Simulation summary

- HgMgS₂ in R3̄m, rhombohedral: PET-OMat-S+D3(BJ) (machine-learned potential) elastic modulus C11 55.26 GPa, elastic modulus C12 28.83 GPa, elastic modulus C13 31.71 GPa, elastic modulus C33 205.1 GPa, elastic modulus C44 -3.94 GPa
- NbSe₄Y in I4₁/a, tetragonal: r²SCAN (remark: doubtful: the cell is unstable against strain in DFT) elastic modulus C11 96.21 GPa, elastic modulus C12 54.57 GPa, elastic modulus C13 41.98 GPa, elastic modulus C33 77.22 GPa, elastic modulus C44 7.65 GPa
- Ag₂AsNaO₄ in I4̄2m, tetragonal: GGA-PBEsol elastic modulus C11 79.21 GPa, elastic modulus C12 55.75 GPa, elastic modulus C13 67.13 GPa, elastic modulus C33 100.5 GPa, elastic modulus C44 -1.72 GPa
- Cl₆GeRbV in P312, trigonal: r²SCAN elastic modulus C11 32.07 GPa, elastic modulus C12 25.53 GPa, elastic modulus C13 11.25 GPa, elastic modulus C33 18.80 GPa, elastic modulus C44 -1155 GPa, maximum spin magnetic moment on a single atom 2.082 μ_B
- NaO in P6̄m2, hexagonal: WC elastic modulus C11 104.9 GPa, elastic modulus C12 50.20 GPa, elastic modulus C13 7.54 GPa, elastic modulus C33 94.18 GPa
- MnTe₄ in P4/mcc, tetragonal: PET-OMat-S (machine-learned potential) (remark: not the ground state) elastic modulus C11 59.07 GPa, elastic modulus C12 13.57 GPa, elastic modulus C13 11.89 GPa, elastic modulus C33 93.64 GPa, elastic modulus C44 -1.98 GPa, maximum zone-centre vibrational frequency of the computational cell 171.1 cm-1
- MgPtZn in F4̄3m, cubic: GGA-PBEsol elastic modulus C11 125.0 GPa, elastic modulus C12 78.49 GPa
- C₂N₄Si in Pn3̄m, cubic: HSE elastic modulus C11 113.1 GPa, elastic modulus C12 114.1 GPa, elastic modulus C44 -1.00 GPa
- CIn₂Ni₆ in Fm3̄m, cubic: PET-OMat-S (machine-learned potential) elastic modulus C11 138.1 GPa, elastic modulus C12 149.6 GPa, elastic modulus C44 70.07 GPa
- Ag₃Zr₂ in I4/mmm, tetragonal: EAM (force field) (remark: doubtful: it relaxed to a cell whose proportions differ from the given one's by over 8%) elastic modulus C11 105.8 GPa, elastic modulus C12 107.7 GPa, elastic modulus C13 101.1 GPa, elastic modulus C33 113.0 GPa, elastic modulus C44 55.91 GPa
- Mg4RhPd2Au in R-3m: PET-OMat-S (machine-learned potential) (remark: doubtful: the cell is unstable against strain in DFT) elastic modulus C11 155.4 GPa, elastic modulus C12 77.98 GPa, elastic modulus C13 55.08 GPa, elastic modulus C33 171.8 GPa, elastic modulus C44 15.89 GPa
- SbGaO2Se in P4mm: r²SCAN elastic modulus C11 177.3 GPa, elastic modulus C12 114.7 GPa, elastic modulus C13 61.12 GPa, elastic modulus C33 145.9 GPa, elastic modulus C44 -208.8 GPa